First-principles data

SiO2(101) (α-cristobalite) with a surface hydroxyl density of 4.9 nm⁻² in the form of single silanols, etch step (*O)2(*S)SiF + HF(g) + H2O(g) → (*O)(*S)SiF2 + *OH + H2O(g) (HF breaking the Si-O back bond, with H2O as the proton's relay; S in place of one of the site's O neighbours), surface unit cell of 1.63 nm² by ωB97M-V//r2SCAN+rVV10 with a CCSD(T) cluster correction (remark: r2SCAN+rVV10 missed its lab check on barriers; a better way to the gas may need less) => overall barrier (largest rise from any state to a later one, desorption included) 1.28 eV